| crystal | space group | system | method | remark | electron affinity [eV] |
|---|---|---|---|---|---|
| BaSbO2Cl | Cmcm | (100) surface, 8.7 Å film | EV93 | - | 3.2 |
| Cd<sub>5</sub>SSe<sub>3</sub>Te | R3m | (11-20) facet, d<sub>slab</sub> = 4.3 Å | PBEsol+D3 | - | 3.5 |
| rocksalt SrPo | - | (0 0 1) facet, d<sub>slab</sub> = 10.1 Å | hybrid DFT (HSE06) | - | 2.3 |
| HfSn<sub>2</sub>GeO<sub>8</sub> | Immm | (0 0 1) facet, d<sub>slab</sub> = 10.0 Å | DFT (PBEsol) | - | 6.0 |
| Si<sub>2</sub>Te<sub>2</sub>I | P-1 | 2D sheet, 2 layers thick | HSE12 | - | 3.1 |
| Ti2GeO6 | C2/c | (001) surface, 10.1 Å film | SG4 | - | 4.4 |
| BiSbSe<sub>3</sub> | Pmn2<sub>1</sub> | 2D sheet, thickness 1 layer | DFT (LDA) | doubtful | 4.7 |
| SrCuMnTe3 | P21/m | (010) surface, 4.1 Å film | DFT (PBEsol) | - | 4.8 |
| Hg3S2Se | P3m1 | (11-20) surface, 6.3 Å film | DFT (r2SCAN) | - | 4.6 |
| pyrite-type SnN<sub>2</sub> | - | (0 0 1) facet, d<sub>slab</sub> = 5.1 Å | hybrid DFT (HSE06) | - | 3.5 |
| RbIrTe2 | R-3m | (11-20) surface, 10.3 Å film | DFT (r2SCAN) | - | 3.0 |
| CaMgTaN<sub>3</sub> | P2<sub>1</sub>/m | (0 0 1) facet, d<sub>slab</sub> = 7.7 Å | DFT (r2SCAN) | - | 3.1 |
| KBr3 | P-1 | (001) surface, 21.0 Å film | N12-SX | - | 4.0 |
| BiIn<sub>3</sub>S<sub>6</sub> | P2<sub>1</sub>/m | (0 1 0) facet, d<sub>slab</sub> = 7.7 Å | hybrid DFT (HSE06) | - | 4.5 |
| SnPtSSe<sub>3</sub> | Cm | 2D sheet, 2 layers thick | rev-vdW-DF2 | doubtful | 5.3 |
| CsAuTe | Pmma | (0 0 1) facet, d<sub>slab</sub> = 7.3 Å | DFT (r2SCAN) | - | 1.9 |
| Mg<sub>4</sub>CdTe<sub>5</sub> | R3m | (11-20) facet, d<sub>slab</sub> = 4.6 Å | SCAN | - | 3.0 |
| USeTe | Pnma | (1 1 0) facet, d<sub>slab</sub> = 3.7 Å | DFT (PBEsol) | - | 4.7 |
| C<sub>3</sub>N<sub>2</sub>H<sub>4</sub>I | C2/m | 2D sheet, 2 layers thick | r2SCAN+D3(BJ) | - | 2.9 |
| ScAsTe | - | (010)-oriented film, thickness: approx. 8 Å, indexing: ordered cell, substitution: P for outermost As | DFT (r2SCAN) | - | 4.3 |
| Ca<sub>2</sub>MgO<sub>3</sub> | P-3m1 | (11-20) facet, d<sub>slab</sub> = 9.7 Å | DFT (LDA) | - | 1.2 |
| Sr<sub>2</sub>CN<sub>2</sub>F<sub>2</sub> | P-3m1 | (11-20) facet, d<sub>slab</sub> = 4.0 Å | r2SCAN+D4 | - | 1.1 |
| Sr2MgBi2 | Cmc21 | (110) surface, 14.1 Å film | HISS | - | 2.3 |
| InGaAl2O6(001) slab | C2/c | film thickness 7.8 Å | r2SCAN+D3(BJ) | - | 5.0 |
| LaHI<sub>2</sub> | - | neutral hydrogen vacancy (V<sub>H</sub>) in a sheet, supercell of 64 atoms | DFT (PBEsol) | - | 3.6 |
| NaAg2Cl3 | I4/mmm | (100) surface, 7.8 Å film | AM05 | - | 3.3 |
| CaLaPTe | R3m | (11-20) facet, d<sub>slab</sub> = 6.5 Å | hybrid DFT (HSE06) | - | 2.8 |
| In3AlP4 | R-3m | (11-20) surface, 3.8 Å film | r2SCAN+D4 | - | 4.6 |
| RbHgF<sub>2</sub>Br | P2<sub>1</sub>/m | (0 1 0) facet, d<sub>slab</sub> = 7.3 Å | r2SCAN+D3(BJ)-ATM | - | 3.4 |
| Cd3Zn3S4Se2 | C2 | (100) surface, 6.0 Å film | rev-vdW-DF2 | - | 4.2 |
| Na<sub>2</sub>CN<sub>2</sub> | C2/m | (0 1 0) facet, d<sub>slab</sub> = 9.9 Å | DFT (r2SCAN) | - | 1.1 |
| kermesite (Sb<sub>2</sub>OS<sub>2</sub>) | - | 2D sheet, thickness 1 layer | vdW-DF3-opt2 | - | 3.7 |